Calculated properties

Task: estimate the hybrid DFT (HSE06) result for an adatom of Au on free-standing monolayer 1T-ZrS2 (remark: a carrier spreads over the cell; such sites, shapes and spins missed their lab check).
Answer: N_↑ − N_↓ (q = 0) 1 Bohr magnetons, dNN(Au–S), q = 0 2.27 Å, out-of-plane height of Au above the monolayer's outer atomic plane in the 0 charge state 0.72 Å and Bader charge of the Au atom in charge state 0 0.07 e

Q: What does CCSD(T)//ωB97X-D3(BJ) give for the gas-phase silylation AlF3 + SiHCl3 → Al(SiCl3)F2 + HF (remark: not checked against measurements)?
A: The ΔHr(T = 298 K) is 176.7 kJ/mol.

Q: What does DFT (PBEsol) give for vacancy-compensated Y-doped Pca2₁ ZrO2, Y on 6.25% of cation sites and vacancies on 1.56% of O sites (Zr30Y2O63 SQS (one configuration), (001) film, in-plane strain +3% biaxial, single domain, long axis labelled 1, polarization axis labelled 3 with its sense taken from the fluorite parent) (remark: not checked against measurements)?
A: The piezoelectric tensor component e33 is -2.35 C/m2, the piezoelectric tensor component e31 is -3.58 C/m2, the piezoelectric tensor component e32 is -2.37 C/m2, the piezoelectric tensor component e15 is -0.70 C/m2 and the piezoelectric tensor component e24 is 0.41 C/m2.

Task: estimate the rev-vdW-DF2 result for CH3CN adsorbed on Cu(111).
Answer: ΔE_ZPE,ads 0.03 eV, net adsorbate charge (Bader partitioning of the electron density) -0.01 e, ΔΦ upon adsorption (1 adsorbate per 0.9 nm²) -1.60 eV and ω_max of the adsorbate (harmonic) 3030 cm-1

Task: estimate the RPBE//rev-vdW-DF2 result for BHF2 adsorbed on Ru(0001) (remark: the same calculation in rev-vdW-DF2 missed its lab check).
Answer: adsorption energy E_ads (negative = bound) -0.38 eV and E_form (ref. HF(g), BH3(g), H2(g)) -3.10 eV

Q: What does DFT (PBEsol) give for the band of the wag of SiH2 bonded to Cl and Si (one mode per cell) at the reacting site after the step SiH2Cl2(g) → SiH2Cl* + Cl* (at an adatom and the nearest rest atom (bare Si and bare Si)) on clean Si(111)-2×2 with adatoms (supercell cross-section 1.5 nm²) (remark: not checked against measurements; the product may have lower forms)?
A: The absolute IR intensity A per cell (E-field perpendicular to the surface) is 49 km/mol.

Task: estimate the RPBE on rescaled r2SCAN geometries result for a freestanding 1.7-nm-thick (001)-oriented thin film of TiSi2 (Fddd) (a < b < c, 8 atomic layers thick, ordered F adlayer on the top surface at 5.1 atoms/nm²).
Answer: N(EF) per atom of the conductor 0.395 states/(eV atom)

Task: estimate the RPBE//rev-vdW-DF2 result for the reaction CH3C(CH3)N* → CH3C(CH2)N* + H* on Si-terminated NiSi2(111).
Answer: intrinsic activation energy of the surface step, from the adsorbed reactant 1.41 eV